DFT results

PBEsol on HSE06 geometries predicts that N on O's site next to a vacancy of O in rutile GeO2 (space group P42/mnm) (charge 0, spin 1/2, about C2v symmetry) (remark: this charge is never the stable one) has a spin population summed over all Ge atoms of 0.51 electrons, a spin population summed over all N atoms of 0.07 electrons and a spin population summed over all O atoms of 0.42 electrons.